Within r2SCAN meta-GGA, niobium tin carbide in P$\bar{3}$m1 is found to have a volume of 17 Å³ per atom.

Within r2SCAN+D4, Bi$_3$SbS$_6$ in Pmc2$_1$ is found to have a volume of 25 Å³ per atom.